First-principles data

Calculations on a neutral arsenic vacancy defect (next to 2 Al, 1 Ga and 1 In) in InGaAl4As6 [P2] (24-atom simulation cell) with PBE0 yield a calculated max. energy gap near EF of 0.756 eV and a calculated energy of the lowest unoccupied state relative to the highest occupied state of 0.000 eV.
Calculations on a film with its surfaces parallel to the (001) planes of SnSe (thickness t ≈ 12 Å) with LDA yield an electron affinity (EA) of 4.04 eV.
Calculations on a (110)-oriented zinc-blende BeTe surface (6.0 Å thick layer) with SevenNet-l3i5 (machine-learned potential) yield a surface energy of 0.34 J/m^2.
With PET-OMat-S (machine-learned potential), we obtain for a magnesium substitutional on indium in InAlSb2 [R3m] (1 out of 7) an energy of substitution of -0.02 eV.
With PET-MAD-S 1.6 (machine-learned potential), we obtain for Ga2Al3Sb5 [C2] a formation energy of -0.25 eV/atom.
With PET-OMat-S (machine-learned potential), we obtain for a (0001)-oriented Mg3Au surface [P-3c1] (12.9 Å thick layer) a surface energy of 0.78 J/m^2.
With LAK, we obtain for a (110)-oriented AlAs surface (16.2 Å thick layer) (remark: doubtful: it includes the strain energy of another functional's geometry) a surface energy of 0.89 J/m^2.
With rev-vdW-DF2, we obtain for a (100)-oriented Pd2Au3 surface [C2/m] (8.1 Å thick layer) an electron work function of 5.26 eV.